With r2SCAN on r2SCAN+rVV10 geometries, we obtain for one H2O molecule in non-crystalline InGaZnO4 (lowest-energy site in one cell, centered 2.09 Å from the nearest atom of the pristine glass, shortest contact H–O 1.45 Å) (remark: not checked against measurements; a learned potential made the glass; for the intact gas, which may also react with the glass) a solution energy (relative to the free gas, negative if bound) of -0.56 eV.